DFT results

CoPd [R-3m], using the CoCu cell parameters by PBE -> average nearest-neighbour interatomic distance 2.496 Å, average Pd-site bond length (12 nearest neighbors) 2.530 Å
chalcopyrite magnesium germanium arsenide, using the CdGeAs2 cell parameters by r2SCAN -> average nearest-neighbour interatomic distance 2.503 Å, average Mg-site bond length (4 nearest neighbors) 2.635 Å
LaTaO4 [Cmc21], -3.6% biaxial strain in the (001) plane, other dimensions held by PBE -> average nearest-neighbour interatomic distance 2.007 Å, minimum first-shell coordination distance d_min of Ta 1.889 Å, first-shell Ta bond distance (max.) 2.131 Å
PbGeAs2, 2D form by PBEsol -> average nearest-neighbour interatomic distance 2.514 Å, thickness between the outermost atoms 4.940 Å, lattice parameter a 3.957 Å, average Ge-site bond length (4 nearest neighbors) 2.494 Å
HfSnSi2O8 [P2], biaxially strained by +2% in the (010) plane, cell otherwise fixed by PBE -> average nearest-neighbour interatomic distance 1.862 Å, minimum first-shell coordination distance d_min of Si 1.811 Å, first-shell Si bond distance (max.) 1.936 Å
LiNi2Sn [Fm-3m], on the lattice of MnNi2Sn by PBE -> average nearest-neighbour interatomic distance 2.623 Å, average Li-site bond length (8 nearest neighbors) 2.623 Å
ordered Sb2Se1.5Te1.5 [C2/m], strained +1.5% in shear between [010] and [100] by rev-vdW-DF2 -> average nearest-neighbour interatomic distance 2.912 Å, minimum first-shell coordination distance d_min of Sb 2.820 Å, first-shell Sb bond distance (max.) 3.162 Å
Cd2STe [Cm], +3% biaxial strain in the (010) plane, other dimensions held by r2SCAN -> average nearest-neighbour interatomic distance 2.671 Å, minimum first-shell coordination distance d_min of Cd 2.583 Å, first-shell Cd bond distance (max.) 2.915 Å
8H-silicon carbide [P63mc], ε = -4.5% along [0001], all other strain components zero by r2SCAN -> average nearest-neighbour interatomic distance 1.831 Å, minimum first-shell coordination distance d_min of C 1.830 Å, first-shell C bond distance (max.) 1.869 Å
CdTiCl6, 2D form, +1.6% equibiaxial in-plane strain by PBEsol -> average nearest-neighbour interatomic distance 2.381 Å, thickness between the outermost atoms 2.764 Å, minimum first-shell coordination distance d_min of Cd 2.614 Å, first-shell Cd bond distance (max.) 2.614 Å
PtNiGeSi [Pm], -1.5% biaxial strain in the (010) plane, other dimensions held by PBE -> average nearest-neighbour interatomic distance 2.365 Å, minimum first-shell coordination distance d_min of Pt 2.427 Å, first-shell Pt bond distance (max.) 2.926 Å
TaVN2 [P-6], strained +5.4% in shear between [1-100] and [11-20] by PBEsol -> average nearest-neighbour interatomic distance 1.966 Å, minimum first-shell coordination distance d_min of V 1.884 Å, first-shell V bond distance (max.) 2.106 Å
ordered SnPbS1.5Te0.5, 2D form by rev-vdW-DF2 -> average nearest-neighbour interatomic distance 2.721 Å, thickness between the outermost atoms 8.675 Å, lattice parameter a 4.252 Å, b 4.422 Å, mean radius of the first coordination shell around the lead site 2.822 Å
La5YO9 [Cm], biaxially strained by -3.6% in the (010) plane, cell otherwise fixed by PBEsol -> average nearest-neighbour interatomic distance 2.305 Å, minimum first-shell coordination distance d_min of O 2.182 Å, first-shell O bond distance (max.) 3.084 Å
TiNbNi4Al2 [P4/mmm], using the TiNbRu4Al2 cell parameters by PBE -> average nearest-neighbour interatomic distance 2.655 Å, average Ni-site bond length (8 nearest neighbors) 2.658 Å
manganese(II) chloride (MnCl2) [C2/m], biaxially strained by -3.6% in the (001) plane, cell otherwise fixed by rVV10 -> average nearest-neighbour interatomic distance 2.513 Å, minimum first-shell coordination distance d_min of Cl 2.513 Å, first-shell Cl bond distance (max.) 2.520 Å